Simulation summary

CaUO4 [R-3m, no. 166] by r2SCAN meta-GGA -> ⟨γ⟩_Wulff 0.75 J/m^2, percentage of total facet area from the dominant form in the equilibrium morphology 97 %, flatness of the minimum-surface-energy crystal shape 1, Wulff shape elongation 1.74, Wulff crystal sphericity 0.78, E_f of a 5 nm nanoparticle -3.387 eV per atom
EuSiF6 [R-3m, no. 166] by r2SCAN meta-GGA -> ⟨γ⟩_Wulff 0.39 J/m^2, percentage of total facet area from the dominant form in the equilibrium morphology 74 %, flatness of the minimum-surface-energy crystal shape 1, Wulff shape elongation 2.02, Wulff crystal sphericity 0.85, E_f of a 5 nm nanoparticle -3.707 eV per atom
PbHfS3 [Pnma] by r2SCAN meta-GGA -> ⟨γ⟩_Wulff 0.25 J/m^2, percentage of total facet area from the dominant form in the equilibrium morphology 46 %, flatness of the minimum-surface-energy crystal shape 1.62, Wulff shape elongation 1.89, Wulff crystal sphericity 0.78, E_f of a 5 nm nanoparticle -1.306 eV per atom
Ba3LaRhO6 [R-3c] by r2SCAN meta-GGA -> ⟨γ⟩_Wulff 0.90 J/m^2, percentage of total facet area from the dominant form in the equilibrium morphology 49 %, flatness of the minimum-surface-energy crystal shape 1, Wulff shape elongation 1.7, Wulff crystal sphericity 0.91, E_f of a 5 nm nanoparticle -2.560 eV per atom
Li2RhIr [P-3m1, no. 164], face: (0 0 1) by r2SCAN meta-GGA -> ⟨γ⟩_Wulff 1.58 J/m^2, percentage of total facet area from the dominant form in the equilibrium morphology 38 %, flatness of the minimum-surface-energy crystal shape 1.17, Wulff shape elongation 1, Wulff crystal sphericity 0.92, E_f of a 5 nm nanoparticle -0.047 eV per atom
LiAl(CO3)2 [R-3, no. 148] by r2SCAN meta-GGA -> ⟨γ⟩_Wulff 0.60 J/m^2, percentage of total facet area from the dominant form in the equilibrium morphology 51 %, flatness of the minimum-surface-energy crystal shape 2.02, Wulff shape elongation 1, Wulff crystal sphericity 0.84, E_f of a 5 nm nanoparticle -2.050 eV per atom
ε-Hf3N2 by r2SCAN meta-GGA -> ⟨γ⟩_Wulff 1.86 J/m^2, percentage of total facet area from the dominant form in the equilibrium morphology 92 %, flatness of the minimum-surface-energy crystal shape 1, Wulff shape elongation 1.12, Wulff crystal sphericity 0.83, E_f of a 5 nm nanoparticle -1.376 eV per atom
Li2Mg3F8 [C2/m] by r2SCAN meta-GGA -> ⟨γ⟩_Wulff 0.56 J/m^2, percentage of total facet area from the dominant form in the equilibrium morphology 46 %, flatness of the minimum-surface-energy crystal shape 2, Wulff shape elongation 1.03, Wulff crystal sphericity 0.82, E_f of a 5 nm nanoparticle -3.556 eV per atom